DFT results

With HISS, we obtain for a missing In atom next to a Li-for-Zn substitution in monoclinic IGZO (InGaZnO4) in P2/m, #10 (ordered cation arrangement, at the In site with 6 O nearest neighbours, mean distance 2.19 Å, net magnetization 2 μB in charge state 0 and 1 μB in charge state -1) (remark: the same atoms are lower as another defect; such values missed their lab check) a Franck–Condon shift dFC in charge state 0, from the geometry of charge state -1 of 1.27 eV, a Huang–Rhys factor for lattice relaxation after the charge-state change -1 → 0, evaluated in charge state 0 of 40, an effective vibrational quantum ħΩ at charge 0 along the generalized coordinate Q between charge states 0 and -1 of 28 meV, a Franck–Condon shift dFC in charge state -1, from the geometry of charge state 0 of 1.37 eV, a Huang–Rhys factor for lattice relaxation after the charge-state change 0 → -1, evaluated in charge state -1 of 38 and an effective vibrational quantum ħΩ at charge -1 along the generalized coordinate Q between charge states 0 and -1 of 33 meV.